Relaxed structures from a DFT study of Ge on Si's site at the Frank partial of vacancy type in Si (Fd-3m)

They can include metastable forms and reference structures, such as a clean host or a free molecule. Learned potentials proposed many of the starting structures, and made any amorphous part.

The defect in the dipole's cell (GeSi615), relaxed in r2SCAN:
616
Lattice="21.269 -20.057 -2.2998 19.0102 20.057 1.6686 0 0 15.3992" pbc="T T T"
Si 31.863 -7.045 -0.558
Si 34.042 -6.047 -0.588
Si 34.054 -3.653 -0.612
Si 29.589 -3.138 -0.608
Si 36.288 -2.788 -0.623
Si 23.001 -13.381 -0.362
Si 23.031 -11.029 -0.366
Si 29.717 -10.59 -0.447
Si 25.259 -10.155 -0.395
Si 25.291 -7.795 -0.394
Si 20.736 -7.297 -0.357
Si 27.481 -6.789 -0.433
Si 20.727 -4.991 -0.351
Si 27.509 -4.412 -0.418
Si 22.926 -4.213 -0.36
Si 18.59 -1.136 -0.364
Si 18.445 -17.276 -0.34
Si 20.718 -16.522 -0.348
Si 20.746 -14.172 -0.342
Si 16.187 -13.324 -0.304
Si 16.2 -10.961 -0.295
Si 18.482 -10.342 -0.329
Si 18.497 -8.023 -0.336
Si 14.018 -6.884 -0.294
Si 14.034 -4.549 -0.329
Si 16.339 -4.171 -0.343
Si 22.746 -1.934 -0.286
Si 11.761 -9.718 -0.196
Si 11.729 -7.33 -0.164
Si 24.853 -1.112 -0.21
Si 7.361 -6.055 -0.085
Si 24.829 1.154 -0.115
Si 7.394 -3.637 -0.044
Si 9.663 -2.887 -0.048
Si 2.825 -0.381 0.041
Si 27.106 1.386 0.042
Si 7.314 0.44 0.129
Si 9.549 -0.347 0.241
Si 30.732 0.36 1.079
Si 32.969 -0.426 1.19
Si 30.736 -3.884 1.321
Si 32.916 -2.863 1.307
Si 13.175 -1.368 1.278
Si 39.712 -0.379 1.304
Si 37.467 0.396 1.281
Si 30.723 -6.314 1.37
Si 15.453 -1.138 1.435
Si 30.62 2.903 1.367
Si 32.89 3.653 1.364
Si 32.923 6.072 1.405
Si 26.373 -13.251 1.537
Si 26.4 -10.874 1.525
Si 28.58 -9.873 1.484
Si 28.616 -7.483 1.479
Si 24.124 -7.133 1.538
Si 26.31 -3.855 1.53
Si 15.427 1.128 1.532
Si 28.553 7.352 1.487
Si 28.523 9.739 1.517
Si 21.867 -17.286 1.575
Si 24.125 -16.486 1.568
Si 17.322 -14.125 1.613
Si 24.146 -14.123 1.56
Si 19.599 -13.422 1.588
Si 19.625 -11.083 1.59
Si 21.879 -10.313 1.564
Si 15.11 -10.098 1.638
Si 21.898 -7.981 1.564
Si 15.106 -7.753 1.626
Si 17.396 -7.244 1.592
Si 17.416 -4.946 1.582
Si 24.121 -4.806 1.555
Si 19.633 -4.226 1.577
Si 12.965 -3.657 1.594
Si 19.601 -1.921 1.571
Si 21.743 -1.148 1.634
Si 17.534 1.95 1.607
Si 26.248 4.566 1.649
Si 26.265 6.901 1.614
Si 21.802 10.357 1.649
Si 24.083 10.977 1.615
Si 24.097 13.339 1.623
Si 12.836 -10.65 1.71
Si 26.064 -1.568 1.717
Si 21.692 1.152 1.685
Si 17.356 4.229 1.68
Si 23.944 4.187 1.664
Si 12.774 4.425 1.739
Si 19.556 5.006 1.671
Si 19.548 7.312 1.676
Si 14.993 7.809 1.714
Si 21.787 8.038 1.656
Si 15.025 10.169 1.714
Si 17.253 11.043 1.685
Si 17.284 13.396 1.681
Si 19.539 14.187 1.661
Si 19.568 16.537 1.667
Si 21.841 17.292 1.66
Si 8.415 -7 1.823
Si 10.659 -6.372 1.786
Si 10.662 -3.953 1.835
Si 23.833 1.917 1.789
Si 12.803 6.803 1.753
Si 10.567 10.606 1.767
Si 3.981 -3.553 1.909
Si 6.251 -2.803 1.898
Si 3.999 2.802 1.943
Si 10.693 3.149 1.932
Si 6.233 3.664 1.934
Si 6.244 6.059 1.909
Si 8.421 7.062 1.877
Si 6.199 -0.389 2.028
Si 27.68 0.135 2.023
Si 3.963 0.408 1.979
Si 10.566 0.682 2.222
Si 29.717 -0.666 2.948
Si 12.603 -0.119 3.145
Si 34.086 0.404 3.14
Si 34.052 -3.649 3.235
Si 29.591 -3.133 3.237
Si 36.286 -2.787 3.226
Si 36.323 -0.393 3.19
Si 31.864 -7.047 3.293
Si 34.041 -6.044 3.26
Si 34.034 2.818 3.271
Si 36.304 3.568 3.26
Si 29.622 3.969 3.334
Si 31.869 7.018 3.347
Si 29.717 -10.59 3.403
Si 27.481 -6.787 3.416
Si 27.509 -4.409 3.43
Si 16.448 -1.901 3.381
Si 29.625 6.389 3.384
Si 18.444 -17.277 3.51
Si 20.717 -16.522 3.502
Si 20.745 -14.172 3.508
Si 23.001 -13.381 3.488
Si 16.187 -13.324 3.546
Si 23.031 -11.029 3.484
Si 18.482 -10.342 3.52
Si 25.259 -10.154 3.455
Si 18.497 -8.023 3.514
Si 25.291 -7.794 3.455
Si 20.736 -7.297 3.493
Si 20.726 -4.991 3.499
Si 14.034 -4.55 3.521
Si 16.339 -4.171 3.507
Si 22.926 -4.213 3.489
Si 18.589 -1.136 3.486
Si 18.538 1.164 3.537
Si 14.219 1.584 3.452
Si 25.177 7.769 3.544
Si 25.174 10.114 3.532
Si 27.447 10.668 3.46
Si 16.2 -10.962 3.555
Si 14.018 -6.884 3.556
Si 22.748 -1.934 3.562
Si 24.856 -1.112 3.637
Si 20.679 1.936 3.6
Si 27.318 3.673 3.575
Si 13.973 3.87 3.64
Si 20.649 4.242 3.593
Si 16.162 4.821 3.615
Si 22.867 4.961 3.588
Si 16.159 7.148 3.631
Si 22.887 7.259 3.578
Si 18.386 7.996 3.606
Si 18.405 10.328 3.605
Si 13.885 10.888 3.645
Si 20.659 11.098 3.579
Si 13.912 13.265 3.634
Si 20.685 13.437 3.581
Si 16.139 14.138 3.609
Si 22.962 14.14 3.557
Si 16.162 16.501 3.602
Si 18.42 17.301 3.595
Si 11.76 -9.719 3.653
Si 11.729 -7.331 3.685
Si 24.83 1.153 3.734
Si 11.668 7.498 3.691
Si 11.704 9.888 3.685
Si 7.361 -6.055 3.764
Si 7.394 -3.636 3.806
Si 9.663 -2.887 3.802
Si 9.562 6.328 3.801
Si 2.825 -0.381 3.892
Si 0.579 0.394 3.868
Si 27.107 1.384 3.891
Si 7.368 2.877 3.862
Si 9.549 3.896 3.851
Si 7.315 0.44 3.979
Si 9.549 -0.347 4.09
Si 30.736 0.364 4.926
Si 32.971 -0.425 5.04
Si 13.175 -1.368 5.128
Si 37.461 0.396 5.127
Si 30.723 -6.313 5.219
Si 30.735 -3.881 5.168
Si 32.916 -2.862 5.157
Si 39.708 -0.379 5.152
Si 30.621 2.903 5.217
Si 32.89 3.653 5.214
Si 28.58 -9.873 5.334
Si 28.616 -7.482 5.328
Si 15.453 -1.138 5.285
Si 32.923 6.072 5.255
Si 28.554 7.347 5.334
Si 21.867 -17.286 5.424
Si 24.124 -16.486 5.417
Si 24.146 -14.123 5.41
Si 19.599 -13.422 5.438
Si 26.373 -13.251 5.386
Si 19.625 -11.083 5.44
Si 26.4 -10.874 5.374
Si 21.879 -10.313 5.414
Si 21.898 -7.981 5.413
Si 17.395 -7.244 5.442
Si 24.124 -7.133 5.388
Si 17.416 -4.946 5.432
Si 24.121 -4.806 5.404
Si 19.633 -4.227 5.427
Si 26.31 -3.855 5.38
Si 12.965 -3.657 5.444
Si 19.601 -1.921 5.419
Si 15.427 1.128 5.382
Si 28.523 9.736 5.366
Si 17.322 -14.125 5.462
Si 15.109 -10.098 5.488
Si 15.106 -7.753 5.475
Si 21.742 -1.148 5.482
Si 21.691 1.151 5.533
Si 17.534 1.95 5.458
Si 17.356 4.228 5.53
Si 23.944 4.187 5.513
Si 26.249 4.566 5.498
Si 19.556 5.006 5.521
Si 26.265 6.9 5.463
Si 19.548 7.312 5.526
Si 21.787 8.038 5.506
Si 21.802 10.357 5.499
Si 17.253 11.043 5.535
Si 24.083 10.977 5.465
Si 24.097 13.339 5.473
Si 17.284 13.396 5.531
Si 19.539 14.187 5.511
Si 19.569 16.537 5.517
Si 21.842 17.292 5.509
Si 12.836 -10.651 5.56
Si 10.659 -6.372 5.635
Si 26.064 -1.569 5.567
Si 23.832 1.917 5.637
Si 12.774 4.424 5.589
Si 12.803 6.803 5.603
Si 14.993 7.809 5.564
Si 15.025 10.169 5.564
Si 10.568 10.605 5.617
Si 8.415 -7 5.672
Si 10.662 -3.953 5.685
Si 6.251 -2.803 5.748
Si 8.421 7.061 5.727
Si 3.981 -3.553 5.759
Si 3.964 0.408 5.828
Si 3.999 2.802 5.793
Si 10.693 3.149 5.782
Si 6.234 3.664 5.784
Si 6.244 6.059 5.759
Si 6.2 -0.389 5.878
Si 27.68 0.135 5.872
Si 10.566 0.682 6.072
Si 29.718 -0.665 6.791
Si 36.324 -0.393 7.041
Si 12.603 -0.119 6.995
Si 34.087 0.403 6.992
Si 31.864 -7.047 7.142
Si 34.041 -6.044 7.11
Si 34.052 -3.649 7.085
Si 29.591 -3.133 7.086
Si 36.286 -2.787 7.076
Si 34.034 2.818 7.121
Si 36.304 3.568 7.11
Si 16.448 -1.901 7.231
Si 29.621 3.969 7.184
Si 29.625 6.389 7.234
Si 31.868 7.017 7.197
Si 23.001 -13.381 7.338
Si 23.031 -11.028 7.334
Si 29.717 -10.59 7.252
Si 25.259 -10.154 7.305
Si 25.291 -7.794 7.305
Si 20.736 -7.297 7.343
Si 27.481 -6.787 7.266
Si 20.726 -4.991 7.348
Si 27.509 -4.409 7.28
Si 22.926 -4.214 7.339
Si 18.59 -1.136 7.335
Si 14.219 1.584 7.302
Si 27.447 10.668 7.308
Si 18.445 -17.276 7.359
Si 20.717 -16.522 7.352
Si 20.746 -14.172 7.358
Si 16.187 -13.324 7.396
Si 16.2 -10.961 7.404
Si 18.482 -10.342 7.37
Si 18.497 -8.023 7.363
Si 14.018 -6.884 7.406
Si 14.034 -4.55 7.371
Si 16.339 -4.171 7.356
Si 22.745 -1.935 7.411
Si 18.539 1.164 7.387
Si 27.318 3.673 7.425
Si 20.65 4.242 7.443
Si 22.867 4.96 7.437
Si 22.888 7.258 7.427
Si 25.177 7.769 7.394
Si 25.174 10.113 7.381
Si 20.659 11.098 7.429
Si 20.685 13.437 7.431
Si 22.962 14.14 7.406
Si 18.419 17.301 7.444
Si 11.76 -9.718 7.503
Si 11.729 -7.33 7.535
Si 24.851 -1.112 7.484
Si 20.681 1.936 7.45
Si 13.973 3.87 7.489
Si 16.162 4.821 7.465
Si 16.159 7.148 7.481
Si 11.668 7.497 7.541
Si 18.386 7.996 7.456
Si 11.705 9.887 7.535
Si 18.405 10.328 7.455
Si 13.884 10.889 7.495
Si 13.912 13.266 7.483
Si 16.139 14.138 7.459
Si 16.161 16.502 7.451
Si 7.361 -6.055 7.614
Si 24.826 1.153 7.582
Si 7.394 -3.637 7.656
Si 9.663 -2.887 7.651
Si 2.825 -0.381 7.74
Si 0.579 0.394 7.715
Si 27.103 1.385 7.736
Si 7.368 2.877 7.712
Si 9.549 3.896 7.701
Si 9.562 6.328 7.651
Si 7.315 0.44 7.829
Si 9.549 -0.347 7.94
Si 30.737 0.363 8.769
Si 32.972 -0.426 8.892
Si 30.735 -3.883 9.017
Si 32.917 -2.863 9.007
Si 13.175 -1.368 8.978
Si 39.712 -0.379 9
Si 37.467 0.396 8.975
Si 30.723 -6.314 9.068
Si 15.453 -1.138 9.135
Si 30.621 2.904 9.067
Si 32.89 3.652 9.063
Si 32.923 6.072 9.105
Si 26.373 -13.251 9.236
Si 26.4 -10.874 9.224
Si 28.58 -9.873 9.183
Si 28.616 -7.483 9.178
Si 24.124 -7.134 9.238
Si 26.309 -3.855 9.228
Si 15.427 1.127 9.232
Si 28.553 7.352 9.182
Si 28.522 9.739 9.215
Si 21.867 -17.286 9.274
Si 24.124 -16.486 9.267
Si 17.323 -14.124 9.312
Si 24.146 -14.123 9.26
Si 19.6 -13.422 9.287
Si 19.626 -11.083 9.29
Si 21.88 -10.313 9.263
Si 15.11 -10.097 9.337
Si 21.898 -7.981 9.263
Si 15.107 -7.753 9.325
Si 17.396 -7.243 9.291
Si 17.416 -4.945 9.282
Si 24.121 -4.806 9.254
Si 19.634 -4.226 9.277
Si 12.965 -3.657 9.294
Si 19.602 -1.921 9.27
Si 21.743 -1.149 9.333
Si 17.534 1.949 9.308
Si 26.249 4.565 9.349
Si 26.265 6.9 9.313
Si 21.802 10.357 9.349
Si 24.084 10.977 9.314
Si 24.097 13.339 9.323
Si 12.837 -10.649 9.41
Si 26.054 -1.57 9.416
Si 21.694 1.152 9.385
Si 17.356 4.228 9.38
Si 23.944 4.186 9.363
Si 12.774 4.424 9.439
Si 19.557 5.006 9.371
Si 19.548 7.312 9.376
Si 14.993 7.809 9.414
Si 21.787 8.038 9.355
Si 15.025 10.169 9.414
Si 17.253 11.043 9.385
Si 17.284 13.396 9.38
Si 19.539 14.187 9.36
Si 19.569 16.537 9.366
Si 21.842 17.292 9.359
Si 8.415 -7 9.522
Si 10.659 -6.372 9.485
Si 10.662 -3.953 9.534
Si 23.836 1.916 9.489
Si 12.803 6.802 9.453
Si 10.568 10.605 9.466
Si 3.981 -3.553 9.609
Si 6.251 -2.803 9.598
Si 3.999 2.802 9.642
Si 10.693 3.149 9.632
Si 6.233 3.664 9.634
Si 6.244 6.059 9.608
Si 8.421 7.061 9.577
Si 6.199 -0.389 9.728
Si 27.666 0.135 9.714
Si 3.963 0.408 9.678
Si 10.566 0.682 9.922
Si 29.7 -0.68 10.61
Si 12.603 -0.119 10.845
Si 34.097 0.404 10.838
Si 34.054 -3.652 10.933
Si 29.586 -3.139 10.933
Si 36.288 -2.787 10.925
Si 36.332 -0.393 10.887
Si 31.863 -7.045 10.992
Si 34.042 -6.046 10.959
Si 34.035 2.819 10.972
Si 36.305 3.568 10.96
Si 29.619 3.982 11.028
Si 31.869 7.019 11.046
Si 29.717 -10.59 11.102
Si 27.48 -6.789 11.115
Si 27.506 -4.411 11.129
Si 16.448 -1.901 11.081
Si 29.623 6.398 11.081
Si 18.445 -17.277 11.209
Si 20.717 -16.522 11.202
Si 20.746 -14.172 11.208
Si 23.001 -13.381 11.188
Si 16.191 -13.32 11.245
Si 23.031 -11.029 11.184
Si 18.484 -10.34 11.22
Si 25.259 -10.155 11.155
Si 18.498 -8.022 11.213
Si 25.29 -7.795 11.155
Si 20.736 -7.297 11.193
Si 20.727 -4.99 11.198
Si 14.034 -4.55 11.22
Si 16.339 -4.171 11.206
Si 22.927 -4.213 11.189
Si 18.59 -1.136 11.186
Si 18.539 1.164 11.237
Si 14.219 1.584 11.152
Si 25.177 7.769 11.243
Si 25.174 10.114 11.231
Si 27.447 10.668 11.159
Si 16.202 -10.958 11.254
Si 14.018 -6.884 11.256
Si 22.745 -1.935 11.263
Si 24.852 -1.113 11.338
Si 20.68 1.936 11.3
Si 27.318 3.67 11.275
Si 13.973 3.87 11.339
Si 20.65 4.242 11.292
Si 16.162 4.821 11.315
Si 22.867 4.961 11.287
Si 16.159 7.148 11.331
Si 22.888 7.259 11.277
Si 18.386 7.996 11.306
Si 18.405 10.328 11.305
Si 13.884 10.889 11.344
Si 20.659 11.098 11.279
Si 13.912 13.265 11.332
Si 20.685 13.437 11.281
Si 16.139 14.138 11.308
Si 22.962 14.14 11.256
Si 16.162 16.501 11.3
Si 18.419 17.301 11.294
Si 11.761 -9.718 11.353
Si 11.729 -7.33 11.385
Si 24.834 1.153 11.435
Si 11.668 7.498 11.391
Si 11.704 9.888 11.385
Si 7.361 -6.055 11.464
Si 7.394 -3.637 11.506
Si 9.663 -2.887 11.501
Si 9.562 6.328 11.5
Si 2.825 -0.381 11.591
Si 0.578 0.394 11.566
Si 27.113 1.379 11.592
Si 7.368 2.877 11.562
Si 9.549 3.896 11.55
Si 7.314 0.44 11.679
Si 9.549 -0.347 11.79
Ge 30.747 0.38 12.615
Si 33.015 -0.44 12.744
Si 13.175 -1.368 12.827
Si 37.464 0.396 12.828
Si 30.723 -6.309 12.918
Si 30.734 -3.875 12.869
Si 32.923 -2.87 12.858
Si 39.71 -0.379 12.852
Si 30.623 2.953 12.92
Si 32.897 3.663 12.915
Si 28.58 -9.872 13.033
Si 28.617 -7.481 13.028
Si 15.453 -1.138 12.985
Si 32.927 6.079 12.955
Si 28.553 7.351 13.034
Si 21.867 -17.286 13.124
Si 24.124 -16.486 13.117
Si 24.146 -14.123 13.109
Si 19.6 -13.422 13.137
Si 26.373 -13.251 13.086
Si 19.626 -11.083 13.14
Si 26.4 -10.874 13.074
Si 21.88 -10.313 13.113
Si 21.898 -7.981 13.113
Si 17.396 -7.243 13.141
Si 24.124 -7.134 13.088
Si 17.416 -4.945 13.132
Si 24.121 -4.807 13.104
Si 19.634 -4.226 13.127
Si 26.31 -3.857 13.081
Si 12.965 -3.657 13.144
Si 19.601 -1.92 13.12
Si 15.427 1.127 13.082
Si 28.523 9.738 13.066
Si 17.323 -14.124 13.162
Si 15.11 -10.097 13.187
Si 15.107 -7.752 13.175
Si 21.743 -1.148 13.184
Si 21.693 1.152 13.234
Si 17.534 1.95 13.157
Si 17.356 4.228 13.23
Si 23.944 4.186 13.212
Si 26.249 4.566 13.197
Si 19.557 5.006 13.221
Si 26.265 6.9 13.162
Si 19.548 7.312 13.226
Si 21.787 8.038 13.205
Si 21.802 10.357 13.199
Si 17.253 11.043 13.235
Si 24.083 10.977 13.164
Si 24.097 13.339 13.173
Si 17.284 13.396 13.23
Si 19.539 14.187 13.21
Si 19.568 16.537 13.216
Si 21.841 17.292 13.209
Si 12.837 -10.648 13.26
Si 10.659 -6.372 13.335
Si 26.058 -1.572 13.268
Si 23.835 1.917 13.338
Si 12.774 4.425 13.289
Si 12.803 6.803 13.303
Si 14.993 7.809 13.264
Si 15.025 10.169 13.264
Si 10.567 10.606 13.316
Si 8.415 -7 13.372
Si 10.662 -3.953 13.384
Si 6.251 -2.803 13.448
Si 8.421 7.062 13.426
Si 3.981 -3.553 13.458
Si 3.963 0.408 13.528
Si 3.999 2.802 13.492
Si 10.693 3.149 13.482
Si 6.233 3.664 13.484
Si 6.244 6.059 13.458
Si 6.199 -0.389 13.578
Si 27.673 0.127 13.58
Si 10.566 0.682 13.772
Si 29.696 -0.678 14.517
Si 36.331 -0.394 14.745
Si 12.603 -0.119 14.694
Si 34.098 0.404 14.697
Si 34.036 2.819 14.822
Si 36.306 3.569 14.81
Si 16.448 -1.901 14.931
Si 29.619 3.983 14.891
Si 29.624 6.399 14.937
Si 31.869 7.02 14.897
Si 14.219 1.584 15.002
Si 27.447 10.668 15.009
Si 18.539 1.164 15.086
Si 20.681 1.936 15.149
Si 27.316 3.675 15.125
Si 20.65 4.242 15.142
Si 22.867 4.961 15.137
Si 22.888 7.259 15.127
Si 25.177 7.769 15.093
Si 25.174 10.114 15.081
Si 20.659 11.098 15.129
Si 20.685 13.437 15.131
Si 22.962 14.14 15.106
Si 18.419 17.301 15.144
Si 13.973 3.87 15.189
Si 16.162 4.821 15.165
Si 16.159 7.149 15.181
Si 11.668 7.498 15.24
Si 18.386 7.996 15.156
Si 11.704 9.888 15.235
Si 18.405 10.328 15.155
Si 13.884 10.889 15.194
Si 13.912 13.266 15.182
Si 16.139 14.138 15.159
Si 16.162 16.501 15.151
Si 0.578 0.394 15.416
Si 7.368 2.878 15.412
Si 9.549 3.896 15.4
Si 9.562 6.328 15.35
